Calculated properties

- CoSnO2 [P6_3/mmc], at the lattice parameters of CrSnO2: HISS lowest Γ-point phonon frequency excluding acoustic modes (imaginary reported as negative) 48.62 cm-1
- In3Ga2Al2As7 [I-4m2]: PET-OMAD-S (machine-learned potential) elastic tensor component C44 38.81 GPa, Poisson's ratio νH in the Hill approximation 0.286, Vickers hardness (empirical model) 4.490 GPa, vL (polycrystal) 4.440 km/s, polycrystalline shear wave velocity 2.432 km/s, elastic Debye temperature θD 275.9 K
- AlGa3TiO8 [Cm], at 5 GPa: OFR2 calculated Eg 2.77 eV
- Ru6AlSi [P4/mmm]: PBEsol average volume per atom 13.3 Å3/atom
- FeSi [Pm-3m], at 9 GPa: MS2 calculated Eg 0.00 eV; vs expt.: FeSi (ε, B20, P213) at ambient pressure: band gap = 0.06 eV
- ZrRhPtAu [Pmmm]: LDA lowest Γ-point phonon frequency excluding acoustic modes (imaginary reported as negative) 110.0 cm-1
- LuCoIrGe2 [I-4m2], +1.5% biaxial strain in the (001) plane, other dimensions held: HSE06 mean density of states in a window of roughly ±0.2 eV centred on EF 0.225 states/eV per atom, E(ε) − E(0) 7.937 meV/atom, average of the two in-plane principal stresses (tension taken as positive) 5.067 GPa
- ordered Mg0.5Cd0.5S0.25Se0.75 [P3m1], +2% biaxial strain in (11-20), no Poisson relaxation: r2SCAN lowest Γ-point phonon frequency excluding acoustic modes (imaginary reported as negative) 33.73 cm-1, mean electronic dielectric constant ε∞ 5.018, long-wavelength index of refraction (isotropic average) 2.240
- B5P3AsSb [R3m]: GFN1-xTB (tight binding) average volume per atom 13.1 Å3/atom
- Ca2In3GaTe8 [Pm], +3.6% biaxial strain in the (010) plane, other dimensions held: HSE06 (remark: without LO-TO splitting) highest phonon wavenumber at q = 0 (without LO–TO splitting) 208 cm-1
- rhombohedral WS2, -2.4% [1-100] uniaxial strain: GFN1-xTB (tight binding) (remark: doubtful: it relaxed to a cell whose proportions differ from the given one's by over 8%) E(ε) − E(0) 6.339 meV/atom, uniaxial stress σ (positive in tension) -5.103 GPa
- BeCdZn2S4 [R3m]: HSE06 calculated Eg 2.89 eV
- In2Ga2SbN5 [R3m]: PET-OMat-S (machine-learned potential) average volume per atom 14.8 Å3/atom
- Pb2CdSnTe4 [P4mm], -0.8% biaxial strain in the (110) plane: r2SCAN+SOC calculated Eg 0.00 eV
- AlNbMo4 [P-3m1]: PET-OMat-S (machine-learned potential) average volume per atom 16.0 Å3/atom
- Na2ZnSnSTe3 [Cm]: HSE06 average volume per atom 33.0 Å3/atom
- PbBeZn2S4 [P3m1]: r2SCAN+D3(BJ) calculated Eg 0.83 eV
- Hf5Ga2C3 [R-3m]: r2SCAN (remark: without LO-TO splitting) highest phonon wavenumber at q = 0 (without LO–TO splitting) 624 cm-1
- SrCa3Cu [Pm-3m]: PET-OMAD-S (machine-learned potential) average volume per atom 36.8 Å3/atom
- BaY2Ag3 [P4/mmm]: PET-OMat-S (machine-learned potential) polycrystalline shear modulus in the Voigt-Reuss-Hill approximation 19.27 GPa, VRH-averaged elastic modulus E 50.56 GPa, elastic tensor component C11 67.36 GPa, elastic tensor component C12 32.64 GPa, elastic tensor component C13 33.00 GPa, elastic tensor component C33 71.30 GPa
- zinc blende Si0.5Ge0.5, at 4.5 GPa: PBEsol average volume per atom 20.2 Å3/atom
- ordered Ga0.75Al0.25P0.25As0.75 [R3m]: GFN1-xTB (tight binding) average volume per atom 23.0 Å3/atom
- La2B3C [Imm2]: PET-OMAD-S (machine-learned potential) lowest Γ-point phonon frequency excluding acoustic modes (imaginary reported as negative) 104.3 cm-1
- ZrNbSe4 [P2/m]: PBEsol+DMFT largest long-lived d-shell local moment in the paramagnetic state 0.213 μB, instantaneous d-shell moment (maximum over sites) 1.706 μB, ratio of the quasiparticle effective mass to the band mass 1.113
- MgHg2Zn3Se6 [P3m1]: PBEsol heat of formation -0.57 eV atom⁻¹
- Ru2AlSi [Fm-3m], -0.5% [110] uniaxial strain: r2SCAN+rVV10 calculated Eg 0.00 eV
- Hf2PdSi2 [Immm]: mBEEF heat of formation -0.86 eV atom⁻¹
- Ba2PbGeO6 [P2_1]: HSE06 calculated Eg 3.24 eV
- ordered Sr0.5Ca0.5O [P4/nmm], 2/2 superlattice: PBEsol bulk elastic modulus 104 GPa
- VSeTe [P3m1]: HSE06 mean density of states in a window of roughly ±0.2 eV centred on EF 0.374 states/eV per atom, near-EF spin polarization 54.01 %, maximum site-projected spin moment 1.763 μB
- Sc5AlN6 [Pmmm]: PET-OMAD-S (machine-learned potential) polycrystalline shear modulus in the Voigt-Reuss-Hill approximation 160.4 GPa, VRH-averaged elastic modulus E 381.6 GPa, Poisson's ratio νH in the Hill approximation 0.189, vL (polycrystal) 9.819 km/s, polycrystalline shear wave velocity 6.078 km/s, elastic Debye temperature θD 905.5 K
- WMoCrC3 [P-6]: HSE06 average volume per atom 9.5 Å3/atom